Calculated properties

According to rev-vdW-DF2, subsurface interstitial N under the Mo(110) surface (the most weakly bound atom of an adsorbed layer of 10.7 N atoms/nm² (6 per cell), with the others left on the surface, most stable site 2.15 to 4.3 Å deep) (remark: this method missed its lab check on pure metals; a whole plane shifted sideways, so it may depend on the slab's size) has an energy difference ΔE with respect to N at the surface adsorption site of 0.36 eV. According to RPBE on rescaled rev-vdW-DF2 geometries, atomic nitrogen incorporated interstitially just below the (0001)-oriented Ru surface (the most weakly bound atom of an adsorbed layer of 10.5 N atoms/nm² (6 per cell), with the others left on the surface, most stable site up to 2.15 Å deep) (remark: the same calculation in rev-vdW-DF2 missed its lab check on pure metals; reference state: metastable, as a structure with two adatoms bonded lies lower) has an energy difference ΔE with respect to N at the surface adsorption site of 0.56 eV. According to BEEF-vdW on rescaled rev-vdW-DF2 geometries, atomic nitrogen incorporated interstitially just below the (111)-oriented Ir surface (the most weakly bound atom of an adsorbed layer of 5.2 N atoms/nm² (3 per cell), with the others left on the surface, most stable site 2.15 to 4.3 Å deep) (remark: the same calculation in rev-vdW-DF2 missed its lab check on pure metals; reference state: metastable, as a structure with two adatoms bonded lies lower) has an energy difference ΔE with respect to N at the surface adsorption site of 2.68 eV. According to rev-vdW-DF2, interstitial N in the subsurface of Al-terminated θ-CuAl$_2$(001) (the most weakly bound atom of an adsorbed layer of 5.5 N atoms/nm² (4 per cell), with the others left on the surface, most stable site 2.15 to 4.3 Å deep) (remark: this method missed its lab check on pure metals) has an energy difference ΔE with respect to N at the surface adsorption site of 0.57 eV.